Computed values

Q: What does HSE12s give for Li6AsBi (P-6m2)?
A: The mean electron mass is 0.28 m_e.